DFT results

| crystal | space group | case | theory | remark | result |
|---|---|---|---|---|---|
| anatase TiO2 | #141 | Fe incorporated on the Ti sublattice (Fe(Ti)), total spin moment of 4 μB in the +2 charge state and 3 μB in the +1 charge state | HISS + one-dimensional multiphonon theory with HSE06 coupling | the same atoms are lower as another defect; the spin is unsure; a lower electronic state was found; the host also self-traps holes; such values missed their lab check badly, and real capture can be far faster | direct NMP hole capture cross section, 300 K, charge state +1 3.9e-15 cm² |
| AuAl2 | Fm-3m | dissolved Zr, rich limits set by the pure elements or spontaneous vacancies, ignoring other compounds | r²SCAN | this method missed its lab check | equilibrium activation energy for diffusion by the Al vacancy mechanism, relative to its most stable site (Au-rich limit) 1.97 eV; equilibrium Ea for Al-vacancy-assisted diffusion from the ground-state site, Al-rich 2.70 eV |